Compound  Space group  System  Functional  Remark  Ionization potential [eV]
TlNaO2 (101)  I4_1/amd  slab thickness = 8.5 Å  DFT-LDA  -  5.1
SrRbSb (101)  P4/nmm  slab thickness = 9.3 Å  vdW-DF2  -  2.2
MgTeMoO6  P21212  sheet, 1 layer  HISS+SOC  -  9.3
Rb2PdI6 (rubidium hexaiodopalladate)  I4/m  (101) facet, slab thickness = 12.7 Å  mTASK  -  5.8
BaAg2SiS2Te2  C2  (100) surface, 7.1 Å film  HSE  -  6.0
Al2Si2P3Br3  P31m  two-dimensional (2D) nanosheet, 1-layer  rev-vdW-DF2  doubtful  6.3
Cs2GeSeTe (010)  P2_1/m  slab thickness = 6.6 Å  GGA-PBEsol  -  3.6
ordered CaS0.8Se0.2 (110)  C2/m  slab thickness = 7.6 Å  GGA-PBEsol  -  4.6
Au4Si  -  (110) film, about 8 Å thick, with Cu for the outermost Au  r²SCAN  -  4.9
ZrS2 (zirconium disulfide)  -  slab cut parallel to the (001) plane, t ≈ 13 Å, outermost S atoms replaced with Te  HISS+SOC  doubtful: the k-points may have missed a band edge, or a crossing of bands  5.2
SrHN (110)  I4mm  slab thickness = 10.6 Å  HSE  -  2.9
Cu2SrSiS4 (100)  I-42m  slab thickness = 9.2 Å  GGA-PBEsol  -  4.9
InGaNAs  Cm  (010) surface, 3.7 Å film  r2SCAN+rVV10  -  5.5
PtSn2S6  C2/m  two-dimensional (2D) nanosheet, 2 monolayers  HSE06@PBE  -  6.9
YLuO3  R3c  (11-20) surface, 8.5 Å film  r²SCAN  -  5.8
AlAgMg2S4 (100)  I-42m  slab thickness = 5.7 Å  HSE12s  -  6.8